{"formula": "N_O in the TiN(001)/a-HfO₂/TiN(001) stack with 5.2 excess O per nm²", "case": "9.5 angstrom from the electrode's outer atomic plane at interface no. 1, inside non-crystalline HfO₂, bonding partners 4 Hf, 8.6×10¹³ per square centimetre", "xc": "HSE06 hybrid DFT", "remark": "one site in one model", "q at E_F of the electrode [e]": -1, "number of electrons the electrode gains from the defect, from Bader analysis": -0.33, "closest-neighbor bond length of the N atom, to Hf [angstrom]": 2.05, "Bader charge of the N atom [e]": -1.77}
{"formula": "an O vacancy in a stack of amorphous Al2O3 between Mo(110) electrodes with 6.2 more O per nm²", "case": "8.2 Å from the electrode's outer plane at interface 1, in the amorphous Al2O3, at a site bonded to 3 Al, 8.9×10¹³ per cm²", "xc": "LAK", "remark": "one site in one model; only metastable here", "q at E_F of the electrode [e]": 0.00, "number of electrons the electrode gains from the defect, from Bader analysis": 0.00}
{"formula": "V_O in an amorphous-HfO₂ stack between TaN(001) electrodes", "case": "5.7 angstrom from the electrode's outer atomic plane at interface no. 1, inside non-crystalline HfO₂, bonding partners 4 Hf, 8.0×10¹³ per square centimetre", "xc": "HSE06 hybrid DFT", "remark": "one site in one model", "q at E_F of the electrode [e]": 0.00, "number of electrons the electrode gains from the defect, from Bader analysis": 0.03, "shortest distance across the vacancy, Hf-Hf [angstrom]": 3.21}
{"formula": "oxygen monovacancy in a TiN(111)/Hf₀.₅Zr₀.₅O₂ (orthorhombic)/TiN(111) trilayer containing 5.6 surplus O atoms per nm²", "case": "6.3×10¹³ defects/cm² in orthorhombic Hf₀.₅Zr₀.₅O₂, on sites bonded to 2 Hf and 2 Zr, 8.9 Å from the electrode's outermost atomic layer at interface 1", "xc": "LAK", "remark": "one site in one model; the oxide holds a little charge at the Fermi level", "q at E_F of the electrode [e]": 0.00}